First-principles data

HISS predicts that an O vacancy near the interface of SiO2 on polar Al0.25Ga0.75N surfaces (1.4 Å into the amorphous SiO2 from interface 1, the metal face, (0001), of Al0.25Ga0.75N against SiO2, at a site bonded to 1 Ga + 2 Si) (remark: one site in one model; includes a wider rearrangement of the stack; not converged with the cell's size; the same calculation in HSE06 missed its lab check) has a transition level above valence band of Al0.25Ga0.75N (+2/0) of 3.32 eV and a transition level above valence band of Al0.25Ga0.75N (0/-2) of 3.90 eV.